First-principles data

compound & space group & system & experimental value & functional & result \\
\hline
MgZnSe2 & P3m1 & - & - & DFT (PBEsol) & softest optical mode frequency at q = 0 (negative if unstable) 49.12 cm⁻¹; average high-frequency dielectric constant 5.978; long-wavelength index of refraction (isotropic average) 2.445 \\
alpha-yttrium pyrosilicate & P$\bar{1}$ & under uniaxial strain of +1% in the [001] direction & unstrained Y2Si2O7 (phase not stated): refractive index = 1.731 (at 589 nm, least principal value) & DFT (PBEsol) & softest optical mode frequency at q = 0 (negative if unstable) 50.69 cm⁻¹; average high-frequency dielectric constant 3.551; long-wavelength index of refraction (isotropic average) 1.884 \\
Zr$_2$MoGe$_2$ (zirconium molybdenum germanide) & P4/mbm & - & - & PET-OMAD-S (machine-learned potential) & softest optical mode frequency at q = 0 (negative if unstable) 94.21 cm⁻¹ \\
VMo2 & P-3m1 & - & - & PET-OMat-S (machine-learned potential) & softest optical mode frequency at q = 0 (negative if unstable) 210.4 cm⁻¹ \\
C$_{12}$H$_4$F$_4$Cl$_2$O$_2$ & P$\bar{1}$ & - & - & PET-MAD-S 1.6+D3(BJ) (machine-learned potential) & softest optical mode frequency at q = 0 (negative if unstable) 38.63 cm⁻¹ \\
C$_4$H$_7$BrINS$_2$ & Cc & - & - & rVV10 & softest optical mode frequency at q = 0 (negative if unstable) 35.44 cm⁻¹ \\
Hf$_5$In$_2$N$_3$ (hafnium indium nitride) & R$\bar{3}$m & - & - & PET-OMat-S (machine-learned potential) & softest optical mode frequency at q = 0 (negative if unstable) 42.74 cm⁻¹ \\
Sn$_6$SSe$_3$Te$_2$ & P3m1 & - & - & PET-OMAD-S (machine-learned potential) & softest optical mode frequency at q = 0 (negative if unstable) 26.56 cm⁻¹ \\
C20H8Cl4N2 & P21/c & at 2 GPa & - & rVV10 & softest optical mode frequency at q = 0 (negative if unstable) 32.50 cm⁻¹ \\
InGaSe$_3$ (indium gallium selenide) & P6$_3$/mmc & - & - & MACE-MPA-0 (machine-learned potential) & softest optical mode frequency at q = 0 (negative if unstable) -90.33 cm⁻¹ \\
ScSeO & P-1 & - & - & DFT (PBEsol) & softest optical mode frequency at q = 0 (negative if unstable) 86.54 cm⁻¹ \\
Ba$_3$SSe$_2$ & P$\bar{3}$m1 & - & - & DFT (LDA) & softest optical mode frequency at q = 0 (negative if unstable) 65.56 cm⁻¹ \\
Li$_2$Nb$_2$Se$_3$S & P3m1 & - & - & PET-OMAD-S (machine-learned potential) & softest optical mode frequency at q = 0 (negative if unstable) 45.69 cm⁻¹ \\
Ru-Ni-Pt-Al compound Ru$_2$Ni$_3$PtAl$_6$ & P4/mmm & - & - & PET-OMat-S (machine-learned potential) & softest optical mode frequency at q = 0 (negative if unstable) 60.05 cm⁻¹ \\
KRbCd$_2$Ru$_2$Cl$_{12}$ & C2 & - & - & PET-OMat-S (machine-learned potential) & softest optical mode frequency at q = 0 (negative if unstable) 21.87 cm⁻¹ \\
ZrIr$_2$Si$_2$ (zirconium iridium silicide) & I4/mmm & - & - & DFT (PBEsol) & softest optical mode frequency at q = 0 (negative if unstable) 108.4 cm⁻¹ \\
Na$_4$SO$_5$ & I4 & - & - & DFT (PBEsol) & softest optical mode frequency at q = 0 (negative if unstable) 48.09 cm⁻¹; average high-frequency dielectric constant 2.728; long-wavelength index of refraction (isotropic average) 1.652; optical birefringence (extraordinary minus ordinary) -0.107 \\
InAl$_4$BAs$_6$ & Cm & - & - & PET-MAD-S 1.6 (machine-learned potential) & softest optical mode frequency at q = 0 (negative if unstable) 48.30 cm⁻¹ \\
C$_{10}$H$_6$S$_2$ & P$\bar{1}$ & 3 GPa & - & rVV10 & softest optical mode frequency at q = 0 (negative if unstable) 51.77 cm⁻¹ \\
Ag-Ni-Al compound AgNiAl$_2$ & Pmma & - & - & PET-OMat-S (machine-learned potential) & softest optical mode frequency at q = 0 (negative if unstable) 11.00 cm⁻¹ \\
Ti-Ta-Co compound TiTa$_4$Co$_5$ & P4/mmm & - & - & PET-OMat-S (machine-learned potential) & softest optical mode frequency at q = 0 (negative if unstable) 44.60 cm⁻¹ \\
Pb2AlTaO6 & Fm-3m & - & - & SevenNet-0+D3(BJ) (machine-learned potential) & softest optical mode frequency at q = 0 (negative if unstable) -32.44 cm⁻¹ \\
Rh-Au compound RhAu$_4$ & Immm & - & - & SevenNet-l3i5 (machine-learned potential) & softest optical mode frequency at q = 0 (negative if unstable) 44.57 cm⁻¹ \\
CuAu-ordered In$_{0.5}$Ga$_{0.5}$P & P$\bar{4}$m2 & under biaxial strain of +2.4% in the (001) plane & - & DFT (PBEsol) & softest optical mode frequency at q = 0 (negative if unstable) 81.11 cm⁻¹ \\